First-principles data

1. hexagonal boron nitride, Mg–vacancy defect pair (Mg<sub>B</sub>–v<sub>N</sub>), at the measured lattice, charge -1, spin 1/2, about Cs symmetry, nucleus: N with 3 B at 1.44 to 1.45 Å, 3.28 Å from the atom with the most spin, mean of 2 alike: HSE06 hybrid DFT isotropic ¹⁴N hfcc 1.65 MHz, ¹⁴N anisotropic hyperfine constant b (A∥ = a + 2b) 0.41 MHz, ¹⁴N quadrupole coupling constant e²qQ/h -0.14 MHz, quadrupolar asymmetry parameter η<sub>Q</sub> 0.13, spin density integrated over the atom's Voronoi cell 0.009 electrons, s-orbital spin population in the atom's PAW sphere 0.001 electrons